Simulation summary

With r²SCAN+SOC, we obtain for Ta3WTi2C6 (space group P-3m1) a mean atomic volume of 10.7 Å^3/atom.
With r²SCAN+D3(BJ), we obtain for AlInN2 (space group P2_1/m) a mean atomic volume of 16.0 Å^3/atom.
Calculations on TaNbWMo (space group F-43m) with SevenNet-l3i5 (machine-learned potential) yield a mean atomic volume of 17.1 Å^3/atom.
Calculations on CaLaZn (space group I4mm) (uniaxial strain ε = -1.6% along [100]) with DFT-PBEsol yield a mean atomic volume of 28.8 Å^3/atom.
With DFT-r2SCAN, we obtain for MgAsP (space group Pna2_1) a mean atomic volume of 25.0 Å^3/atom.
Calculations on CaNb2S6 (space group C2/m) with MS-B86bl yield a mean atomic volume of 25.3 Å^3/atom.
With PET-OMat-S (machine-learned potential), we obtain for Mo3AlC2 MAX phase a mean atomic volume of 12.4 Å^3/atom.
Calculations on LaIrGe3 (space group I4mm) with PET-OMAD-S (machine-learned potential) yield a mean atomic volume of 19.5 Å^3/atom.